Computed values

Task: estimate the r²SCAN+rVV10 result for Sc2HfSe5 in C2/m, monoclinic.
Answer: bulk modulus 47 GPa